With r2SCAN, we obtain for Fe2Al2Si3 (P-1) a heat of formation of -0.20 eV per atom.
With r2SCAN+rVV10, we obtain for Zn2InCrS5 (Pc, #7) a heat of formation of -0.91 eV per atom.
Calculations on RhTiS3 (R-3, #148) with r2SCAN+rVV10 yield a heat of formation of -1.09 eV per atom.
With r2SCAN, we obtain for Mg3Zn2O4 (R-3m, #166) (no spin) a heat of formation of -2.17 eV per atom.